DFT results

polar orthorhombic (Pca21) ZrO2 with Sc on 12.5% of the cation sites and F on 6.25% of the anion sites, stress-free, one quasi-random Zr28Sc4O60F4 cell | DFT-LDA (remark: not checked against measurements) | bulk modulus (Voigt–Reuss–Hill average): 217 GPa | arithmetic mean of the Voigt and Reuss shear moduli: 105 GPa
bare W(110) surface, reaction Zr(NMe2)4 → C8H23N4Zr* + H* (by C-H scission; Zr(NMe2)4 = tetrakis(dimethylamido)zirconium) at a full inhibitor layer of (dimethylamino)trimethylsilane (bound by SiMe3(NMe2) → SiC5H14N* + ½ H2; 2.0 per nm²), less one molecule per cell,, 1.48 nm² supercell, gas pressure 10 Pa | transition-state theory on r²SCAN+rVV10 (remark: not checked against measurements; other bonds change too; with estimated vibrations) | log10(r_net / s⁻¹) per site at 150 °C, competing reactions neglected: 4.2 | log10(r_net / s⁻¹) per site at 250 °C, competing reactions neglected: 4.1 | log10(r_net / s⁻¹) per site at 350 °C, competing reactions neglected: 4.1
alpha-quartz SiO₂, Al incorporated on the Si sublattice (AlSi), minimum-energy configuration at every charge state | HSE06 hybrid DFT (remark: not checked against measurements) | V_rel (q = 0): 9.6 Å3
an isolated pair of neutral Na and Sc atoms, lowest electronic state found, relative to the separate atoms | scalar-relativistic MP2 (remark: not checked against measurements) | interaction potential at an internuclear distance of 0.125 Å: 11456.2 eV | interaction potential at an internuclear distance of 0.15 Å: 8353.5 eV | interaction potential at an internuclear distance of 0.2 Å: 4811.2 eV | interaction potential at an internuclear distance of 0.25 Å: 3008.2 eV | interaction potential at an internuclear distance of 0.3 Å: 2022.3 eV | interaction potential at an internuclear distance of 0.35 Å: 1443.3 eV